Calculated properties

1. a free-standing (110) film of 6 cation layers cut from tetragonal (P42/nmc) ZrO2, indexed on a 3.6 × 3.6 × 5.2 Å cell, with 2 × (O added as a peroxide) on each face per 26 Å² cell: r2SCAN+rVV10 (remark: not checked against measurements) cation sublattice layer spacing L1–L2 (L1 at the surface, both faces averaged) 2.527 Å, cation sublattice layer spacing L2–L3 (L1 at the surface, both faces averaged) 2.543 Å, cation sublattice layer spacing L3–L4 (L1 at the surface, both faces averaged) 2.543 Å
2. polar o-phase (Pca21) Hf0.5Zr0.5O2 (111) film with 5 layers of metal ions and vacuum on both sides, polar axis c, Hf and Zr in alternate planes, with 1 HCl taken up on each face per 45 Å² cell: r2SCAN+rVV10 (remark: not checked against measurements) d_1,2 (cation layers numbered from the P+ surface) 2.907 Å, d_2,3 (cation layers numbered from the P+ surface) 2.974 Å, d_3,4 (cation layers numbered from the P+ surface) 2.976 Å, d_4,5 (cation layers numbered from the P+ surface) 2.959 Å
3. a free-standing (010) film of 6 cation layers cut from polar orthorhombic (Pca21) HfO2, polar axis c, with 1 × (O added as a peroxide) on each face per 26 Å² cell: r2SCAN+rVV10 (remark: not checked against measurements) cation sublattice layer spacing L1–L2 (L1 at the surface, both faces averaged) 2.550 Å, cation sublattice layer spacing L2–L3 (L1 at the surface, both faces averaged) 2.676 Å, cation sublattice layer spacing L3–L4 (L1 at the surface, both faces averaged) 2.333 Å